Computed values

GFN1-xTB (tight binding) run on Si2GeSn (R3m), +2.4% uniaxial strain along [1-100], other dimensions held finished: strain energy per atom = 4.618 meV per atom, uniaxial stress (tension positive) = 2.374 GPa
GGA-PBE run on HT-clinoenstatite magnesium metasilicate, [100] axis strained uniaxially by -0.5% finished: strain energy per atom = 0.134 meV per atom, uniaxial stress (tension positive) = -0.646 GPa
GGA-PBE run on RuPdGe2 (Pmn21), +1.5% biaxial strain in the (100) plane finished: strain energy per atom = 6.005 meV per atom, mean biaxial stress (tension positive) = 4.028 GPa
MACE-MPA-0 (machine-learned potential) run on InGa3Al2N6 (Cm), +1% uniaxial strain along [010] finished: strain energy per atom = 0.949 meV per atom, uniaxial stress (tension positive) = 2.533 GPa